DFT results

| crystal | symmetry | case | method | remark | result |
|---|---|---|---|---|---|
| NaPd2H | Fd-3m | - | optB88-vdW | - | computed band-gap energy 0.00 eV |
| GaAlP2 | R3m, No. 160 | - | PBEsol on HSE06 bands + spin-orbit coupling | - | isotropically averaged electron mobility μ_e at room temperature 319.3 cm²/Vs; electron mobility perpendicular to the c axis at room temperature 294.0 cm²/Vs; c-axis electron mobility at room temperature 369.9 cm²/Vs; p-type carrier mobility at room temperature (orientational average) 150.5 cm²/Vs; μ_h,ab (300 K) 163.5 cm²/Vs; c-axis hole mobility at room temperature 124.5 cm²/Vs |
| B2NP | P3m1, No. 156 | - | GFN1-xTB (tight binding) | - | C13 80.04 GPa; C33 621.4 GPa; C44 149.1 GPa; Poisson's ratio (Hill) 0.184; empirical Vickers hardness estimate 26.31 GPa; longitudinal sound velocity v_l (polycrystalline) 12.08 km s⁻¹ |
| Cd5Se2Te3 | R3m, No. 160 | - | r2SCAN | - | lowest q = 0 optical phonon frequency ν_opt (minus sign if imaginary) 21.46 1/cm |
| Nb2WCN2 | Pm, No. 6 | - | LDA | - | electronic density of states near the Fermi level (within about 0.4 eV) 0.191 states/eV per atom |
| MgHgZn2S4 | I-42m, No. 121 | - | r2SCAN | - | lowest q = 0 optical phonon frequency ν_opt (minus sign if imaginary) 52.61 1/cm; κ_l,avg (300 K) 3.903 W m-1 K-1; lattice contribution to the thermal conductivity normal to the c axis at room temperature 4.177 W m-1 K-1; lattice thermal conductivity parallel to c (300 K) 3.356 W m-1 K-1; directionally averaged lattice thermal conductivity at room temperature without isotope scattering 3.981 W m-1 K-1 |
| Ba2LaTaO6 | R-3, No. 148 | ε_biax = -3% in the (0001) plane, all other strains zero | PBEsol | without LO-TO splitting | highest Γ-point phonon frequency 834 1/cm |
| Zn2InN | R-3m, No. 166 | - | SevenNet-l3i5 (machine-learned potential) | - | C44 4.93 GPa; Poisson's ratio (Hill) 0.408; longitudinal sound velocity v_l (polycrystalline) 3.370 km s⁻¹; v_t (polycrystal) 1.330 km s⁻¹; Θ_D (elastic) 177.9 K |
| MnFePtGa | F-43m, No. 216 | - | PBEsol | - | ΔH_f -0.26 eV atom⁻¹ |
| YCuSe2 | P2/m | - | M05 | - | computed E_g^dir 2.928 eV |
| Y2ZnAl | Imm2, No. 44 | - | SCAN | doubtful: it includes the strain energy of another functional's geometry | total-energy difference E − E_Fm-3m 59.68 meV atom⁻¹ |
| MoAl3 | P6_3/mmc, No. 194 | - | HSE06 | - | ΔH_f -0.13 eV atom⁻¹ |
| Al3AsSb2 | Pmm2, No. 25 | - | r2SCAN | - | electron effective mass 0.20 m_0 |
| Sc2InAlN4 | P2/m | - | PBEsol | without LO-TO splitting | highest Γ-point phonon frequency 679 1/cm |
| CaIrMnSi2 | I-4m2, No. 119 | - | r2SCAN+rVV10 | - | ΔH_f -0.77 eV atom⁻¹ |
| Mg6TeS5 | Pm | - | PBEsol+D3 | doubtful: it includes the strain energy of another functional's geometry | formation energy referenced to the R3m phases of MgS and MgTe 29.28 meV atom⁻¹ |